{"formula": "InGaZnO4 in the amorphous state", "case": "O atom (neighbours Zn at 1.99 Å (which has 4 O), In at 2.15 Å (4 O), In at 2.18 Å (5 O), In at 2.34 Å (6 O); 1.94 Å from the defect) at an O vacancy (charge +2; the missing O was bonded to 2 In and 2 Zn; nearest metals Zn at 2.0 Å, In at 2.2 Å, In at 2.5 Å, Zn at 2.6 Å and Ga at 3.1 Å), 1 eV broadening, energy scale calibrated to ZnO's measured peak", "xc": "LAK with a full core hole on r2SCAN geometries", "remark": "not checked against measurements; a learned potential made the glass; includes a lasting rearrangement of the glass", "cross section at the 1st of 2 maxima in the O K-edge NEXAFS spectrum [Mb]": 1.15, "oxygen K-edge photoabsorption cross section at peak 2 of 2 [Mb]": 0.66}